We ran band alignment in G0W0 (on r2SCAN's bands) on the Cs3Li2SiSe2(001) surface (P-42m) and found that its G₀W₀ ionisation potential (IP) is 2.23 eV and its E_vac − E_CBM (G0W0, most stable face) is -0.40 eV.
When Co13Ni16 (I-43m) is calculated with r²SCAN, the density is 9.04 g/cc, the energy relative to competing phases is 83 meV atom⁻¹, the atomisation energy per atom is 4.63 eV per atom and the density of states at the Fermi level is 0.83 per eV per atom.